compound, symmetry, method, result
Re2Se3Te, "P3m1, No. 156", LDA, mean density of states in a window of roughly ±0.4 eV centred on E_F 0.780 states/eV per atom; largest on-site spin moment 0.001 Bohr magnetons
PbSi5C3Ge3, Pm, PBEsol, mean density of states in a window of roughly ±0.4 eV centred on E_F 0.301 states/eV per atom